Computed values

half-Heusler TiNiSn by DFT (r2SCAN) => density of states effective mass for electrons 2.1 m0, 300 K effective density of conduction-band states NC 7.8e+19 cm^-3, gap to the next-higher conduction band 0.68 eV, hole effective mass mp* 1.3 m0, effective hole mass for density of states calculations 4.5 m0, 300 K effective density of valence-band states NV 2.4e+20 cm^-3
Cs2KLaCl6 (#14) by r2SCAN+rVV10 => ΔEf -2.55 eV atom⁻¹